DFT results

| Crystal | Space group | Method | Calculated band gap [eV] |
|---|---|---|---|
| Ti2Ru5SiB2 | P4/mbm | DFT-HSE06 | 0.00 |